A Zn atom (bonded to 5 O; to 4 O without the defect; 2.25 Å from the defect) at an O vacancy (charge +2; the missing O was bonded to 2 In and 1 Zn; nearest metals Zn at 2.3 Å, In at 2.3 Å, In at 2.5 Å, Zn at 3.0 Å and Zn at 3.1 Å) in amorphous In-Zn oxide (In:Zn = 5:1) was studied in HSE06 on r²SCAN geometries (remark: such values missed their lab check; a learned potential made the glass), where its quadrupole coupling C_Q of ⁶⁷Zn equals 27.7 MHz.

A Zn atom (with a share of the trapped electrons; neighbours O at 1.97, 2.04 and 2.13 Å; nearest metal In at 2.57 Å; 2.4 Å from the defect) at interstitial H (charge -1; as a hydroxyl; nearest metals Zn at 2.4 Å, Zn at 2.4 Å, Zn at 2.4 Å, Ga at 2.6 Å and In at 2.7 Å) in In-Ga-Zn oxide (amorphous, 1:3:2 metal atomic ratio) was studied in r²SCAN ΔSCF (remark: not checked against measurements; a learned potential made the glass; metals trap two of the electrons, and in HSE06 such forms are almost never as stable as charge +1; includes a lasting rearrangement of the glass; without the cell's charged background, about 0.2 eV higher per unit of positive charge), where its core-level Zn 2p binding-energy shift (relative to its element's mean in the defect-free film) equals -0.41 eV.

Within r²SCAN+rVV10//rev-vdW-DF2, the dissociation of TaI2* into TaI* and I* on the Al-terminated Al3Ta(110) surface precovered with 17.2 Al atoms/nm² (1.4 nm² surface supercell) (remark: this method puts whole depositions too far uphill; the surface itself rearranges; an adsorbed state may be short-lived; the products may have a lower form, or attract) is found to have a reaction energy (each species adsorbed separately) of 0.36 eV.

The reaction ZnEt2 → ZnEt* + Et* (dissociative adsorption) on bare GaN(10-10) (0.99 nm² surface cell) was studied in rev-vdW-DF2//r²SCAN+rVV10 (remark: not checked against measurements; crowded by its periodic images), where its adsorption energy before reaction (negative if bound) equals -1.24 eV.

Within DFT-PBEsol, Ag migration by the interstitial mechanism in Si2N2O [Cmc21] (path: the lowest for long-range travel along one line, charge 0) (remark: the supercell may bias an open shell's anisotropy; not checked against measurements) is found to have a lowest principal value of the saddle's elastic dipole less the ground state's orientation average (positive if it expands the crystal) of -2.6 eV, a middle principal value of the saddle's elastic dipole less the ground state's orientation average (positive if it expands the crystal) of 1.3 eV and a highest principal value of the saddle's elastic dipole less the ground state's orientation average (positive if it expands the crystal) of 3.7 eV.

Decohesion between adjacent (110) planes in IrO2 [P4_2/mnm] (rutile structure, cleaved between atomic layers 0.74 Å apart, both surfaces O-terminated) was studied in DFT-r2SCAN (remark: not checked against measurements; may be of another magnetic state), where its relaxed work of separation (both faces together, in the 1×1 cell) equals 3.54 J/m², its rigid work of separation (both faces together, unrelaxed) equals 3.69 J/m², its peak traction (in rigid separation) equals 34.5 GPa, its opening at the peak traction equals 0.37 Å and its rigid work of separation per broken bond equals 2.31 eV.

Rhenium impurity atoms dissolved in RuSi [Pm-3m] (chemical potentials bounded by the elemental phases or spontaneous vacancy formation, competing compounds not considered) was studied in RPBE on r²SCAN geometries (remark: the same calculation in r2SCAN missed its lab check; may not be converged with the cell's size; this route is in doubt), where its equilibrium activation energy of diffusion by Si vacancies, from its most stable site (Ru-rich) equals 4.61 eV and its equilibrium activation energy of diffusion by Si vacancies, from its most stable site (Si-rich) equals 6.02 eV.

the gas-phase reaction Hf(MeCp)2(CH3)2 + HOSiH2OSiH2OH → Hf(OSiH2OSiH2OH)(MeCp)2(CH3) + CH4 (path: direct proton transfer from the second OH; second reactant: a molecular model of a pair of neighbouring silanols; surface modeled: silica) was studied in PBE0-D3(BJ)//ωB97X-D3(BJ) (remark: not checked against measurements), where its transition-state enthalpy at 298 K (relative to the separated reactants, singlet path, step 1 of 2) equals 5.2 kJ/mol.

Within PBEsol ΔSCF on r²SCAN+rVV10 geometries, a C atom (bonded to 3 H and In; C-In 2.18 Å) of intact adsorbed (3-dimethylaminopropyl)dimethylindium on am-InGaZnO4 with a surface OH concentration of 6.9 per nm² (θ = 0.86 nm⁻²) (remark: its lab check passed, but had no case like this; one small patch, and a learned potential made the glass; the surface is metastable, as it has a lower form; partly dissociated, with a bond stretched by over 18%; a bond of the surface opens) is found to have a core-level C 1s binding energy (from the vacuum level of the adsorbate-free surface, calibrated to one measured line) of 288.20 eV.

Within LAK on r²SCAN geometries, an O atom (bonded to 2 Ga and 1 Zn at 1.83 to 2.04 Å) in amorphous GaZnO_x (Ga/Zn = 5/1) (defect-free quenched configuration #6) (remark: such values missed their lab check; a learned potential made the glass) is found to have a quadrupole coupling C_Q of ¹⁷O of 5.32 MHz.

Within RPBE-D3//r²SCAN+rVV10, RuCp2 adsorbed on diamond(111), with one H on each top C atom (intact molecule, surface coverage 1.14 nm^-2) (remark: not checked against measurements) is found to have an adsorption energy (negative if bound) of -0.46 eV.

Within r²SCAN+rVV10, a C atom (in C7H11NZr; bonded to 3 H and N; one of 2 alike) of the adsorbed product of the step O-H* + O-Zr(C5H5)(NMe2)2* → (O)2Zr(C5H5)(NMe2)* + HNMe2 (earlier: ZrCp(NMe2)3 binds at O-H and loses NMe2 as HNMe2) on hydroxylated h-La2O3(0001) with 10.0 OH nm⁻² (θ = 0.83 nm⁻²) (remark: one of several forms of this termination; the surface is metastable, as it has a lower form; the product may have lower forms) is found to have a shortest bond length C-H of 1.09 Å, a longest bond length C-H of 1.11 Å, a bond length C-N of 1.45 Å and a height above the adsorbate-free surface's top heavy atom of 2.1 Å.

Within r²SCAN ΔSCF on r²SCAN+rVV10 geometries, a C atom (bonded to 3 H and N; one of 2 alike) of intact adsorbed HNMe2 on HfO2(001) (monoclinic, fluorinated, bridging F: 7.6 nm⁻²) (θ = 0.95 nm⁻²) (remark: its lab check passed, but had no case like this; one of several forms of this termination; the surface is metastable, as it has a lower form) is found to have a core-level C 1s binding energy (from the vacuum level of the adsorbate-free surface, calibrated to one measured line) of 291.46 eV.

Within harmonic transition-state theory on RPBE//rev-vdW-DF2, Si3H8(a) → SiH3SiH2SiH2(a) + H(a) on Si-terminated Mo3Si(110) predosed to a coverage of 14.8 F atoms/nm² (1.35 nm² surface supercell) (remark: the surface itself rearranges; the layer rearranges into a lower form than its reference; it may split as it lands; the layer has a lower arrangement that the search missed; counts from the reactant's rearranged layer; the top may be too high, as its layer is in a higher form than the reactant's; may include a further rebuilding of the surface; the reactant is unbound in this method, so this means little) is found to have a log10 of the forward rate constant in s⁻¹ (200 °C) of -2.4, a log10 of the forward rate constant in s⁻¹ (300 °C) of -0.1 and a log10 of the forward rate constant in s⁻¹ (400 °C) of 1.6.

Mo_i in GaAs (global-minimum configuration found for each charge state) was studied in DFT-r2SCAN, where its isotropic principal value of the elastic dipole (positive if it expands the crystal) (charge 0) equals 3.6 eV.

a pristine Si-O bond near the interface of non-crystalline SiO2 on β-Ga2O3(-201) (1.7 Å into the amorphous SiO2 from interface 1, total charge 0, reaction: Si-O + H2 → Si-H + H-O) was studied in r²SCAN+rVV10 (remark: one path at one site in one model; the bonds that change differ from those named; an end point may not be fully relaxed; more than one step, with one saddle converged; not checked against measurements), where its energy of the transition state relative to the neutral site alone and H2 in the gas equals 1.73 eV.

Within DFT-HSE06, the P_Si-V_Ge complex in zinc-blende Si0.5Ge0.5 (ordered-alloy cell, N↑ − N↓ equivalent to 0 μB with defect charge -1 and 1 μB with defect charge -2) (remark: the same atoms are lower as another defect; from an extrapolated curve; such barriers missed their lab check, and real ones can be far lower) is found to have a classical capture barrier from the configuration-coordinate curves (hole capture at charge -2) of 0.86 eV.

H_Te in ZnTe (charge state +1, H relaxed off-center, resembling an interstitial–vacancy pair, free-carrier scattering neglected) was studied in PBEsol (partly with r²SCAN force constants) + T-matrix and Boltzmann transport (remark: the same calculation in r2SCAN missed its lab check on dopants that give free carriers; the defect's scattering is probably a little low), where its threshold defect concentration (lowering the lattice thermal conductivity at 300 K by 10%) equals 2.5e+18 cm⁻³ and its threshold defect concentration (lowering the lattice thermal conductivity at 300 K by 50%) equals 3.5e+19 cm⁻³.

O diffusing outward at the Ru(10-10) surface (3 O adatoms per cell (4.3 nm⁻²), the most weakly bound one resurfacing from its preferred site at most 2.15 Å deep to its preferred surface site while the rest remain adsorbed) was studied in RPBE + harmonic transition-state theory on rescaled rev-vdW-DF2 geometries and vibrations (remark: not checked against measurements; rough, as the saddle is mainly a motion of other atoms; the saddle leads to a state with another adatom moved; almost no barrier, so only a formal rate), where its log10 of the rate constant in s⁻¹ (200 °C) equals 13.0, its log10 of the rate constant in s⁻¹ (300 °C) equals 13.1 and its log10 of the rate constant in s⁻¹ (400 °C) equals 13.1.

Within ωB97X-D3(BJ), the reactant complex of the gas-phase abstraction Rh(MeCp)(chd) + NH2 → Rh(cyclo[CH2CHCHCHCHCH])(MeCp) + NH3 (doublet; chd: 1,3-cyclohexadiene) is found to have a C-H distance (bond that the reaction breaks) of 1.10 Å, a C-H Mayer bond order (bond that the reaction breaks) of 0.93, a N-H distance (bond that the reaction forms) of 2.61 Å and a N-H Mayer bond order (bond that the reaction forms) of 0.00.

Within ωB97M-V/SMD//B3LYP-D4, the aqueous cleavage of the Si-F bond of Si(OH)3-F by acid hydrolysis with H3O⁺ (2 further explicit waters, etchant at 1 mol/L, associative path) (remark: this method missed its lab check; probably too high, as the hydronium must stay beside the bond) is found to have a Gibbs energy of the reactant complex relative to the separated reactants (25 °C) of 23.6 kJ/mol, a Gibbs energy of the first transition state relative to the separated reactants (Si-O forms, 25 °C) of 55.2 kJ/mol, a Gibbs energy of the intermediate relative to the separated reactants (adduct, 25 °C) of 54.2 kJ/mol, a Gibbs energy of the second transition state relative to the separated reactants (Si-F breaks and 2 H transfers, 25 °C) of 87.7 kJ/mol and a Gibbs energy of the product complex relative to the separated reactants (25 °C) of 64.1 kJ/mol.

Within LAK on r²SCAN geometries, an O atom (bonded to 1 In and 2 Ga; 3.91 Å from the defect) at interstitial H (charge +1; as a hydroxyl; nearest metals Ga at 2.4 Å, Ga at 2.6 Å, Ga at 2.7 Å, In at 2.8 Å and In at 2.9 Å) in amorphous InGaO_x (In/Ga = 1/5) (remark: such values missed their lab check; a learned potential made the glass) is found to have a quadrupole coupling C_Q of ¹⁷O of 3.64 MHz.

Within rev-vdW-DF2, an ordered monolayer of the phosphonic acid C8H19O3P (R-PO(OH)2 → RPO3H* + ½ H2, R = octyl) on uncoated RuAl(110) substrate (remark: not checked against measurements; r2SCAN+rVV10's magnetism here may be an artefact; a small difference, which magnifies errors) is found to have a reaction energy per added molecule (on going from 3.19 to 3.99 per nm², negative if favourable) of -2.3 eV.

Within PBEsol on HSE06 geometries, an O vacancy (charge 0; 0.5 Å into the amorphous Si2N2O from the interface; nearest its centre are Si at 1.3 Å, Si at 1.3 Å and O at 2.0 Å) in a stack of Si2N2O/Si(001) interface (remark: atoms' shifts narrowly missed their lab check; one small model of the interface) is found to have an initial-state Si 2p binding-energy shift caused by the defect (one atom 3.0 Å from the defect's centre) of 0.18 eV, an initial-state N 1s binding-energy shift caused by the defect (one atom 3.2 Å from the defect's centre) of 0.00 eV, an initial-state Si 2p binding-energy shift caused by the defect (mean over 2 atoms 3.4 Å from the defect's centre, the lower in value of 2 sorts there) of -0.02 eV, an initial-state Si 2p binding-energy shift caused by the defect (one atom 3.4 Å from the defect's centre, the higher in value of 2 sorts there) of 0.11 eV, an initial-state Si 2p binding-energy shift caused by the defect (one atom 3.6 Å from the defect's centre) of -0.02 eV and an initial-state O 1s binding-energy shift caused by the defect (one atom 3.7 Å from the defect's centre) of 0.02 eV.